Computed values

| formula | functional | remark | result |
|---|---|---|---|
| Fm-3m BaO(100) on Fm-3m CaSe(100) | r²SCAN+rVV10 | - | ideal work of separation (W_sep) 0.515 J m⁻²; minimum interfacial distance 2.18 angstrom; interfacial dipole -1.24 eV |
| bcc Li (100) grown on cubic MgAu (100), lattice match 4 | r²SCAN+rVV10 | - | ideal work of separation (W_sep) 2.32 J m⁻²; minimum interfacial distance 2.57 angstrom; contact potential difference Φ(film) − Φ(substrate) -1.71 eV |
| hexagonal Ta4AlC3 (0001) grown on orthorhombic Cu3Sn (100) | r²SCAN+rVV10 | - | ideal work of separation (W_sep) 3.70 J m⁻²; minimum interfacial distance 2.59 angstrom; contact potential difference Φ(film) − Φ(substrate) 0.172 eV |
| bcc Nb (100) grown on β-In2S3 (001) | r²SCAN+rVV10 | this method failed a lab check: work of separation | ideal work of separation (W_sep) 2.93 J m⁻² |
| hexagonal SrPd5 (10-10) grown on CrB-type NiB (110) | r²SCAN+rVV10 | - | ideal work of separation (W_sep) 3.76 J m⁻²; minimum interfacial distance 2.18 angstrom; contact potential difference Φ(film) − Φ(substrate) 0.464 eV |
| film of Ag (001) on baddeleyite-type HfO2 (111) | r²SCAN+rVV10 | this method failed a lab check: a work of adhesion's change between two substrates | separation work 0.720 J m⁻²; adhesion work (no more than twice the surface energy of the metal) 0.720 J m⁻²; contact angle θ 116 degrees |
| film of Ca (111) on C-terminated MoC (0001) | r²SCAN+rVV10 | - | separation work 3.91 J m⁻²; adhesion work (no more than twice the surface energy of the metal) 1.12 J m⁻²; contact angle θ 0 degrees; interfacial separation 1.62 angstrom |
| hexagonal AuSn (10-11) grown on tetragonal Cu2HgSiTe4 (001) | r²SCAN+rVV10 | this method failed a lab check: work of separation | ideal work of separation (W_sep) 0.781 J m⁻² |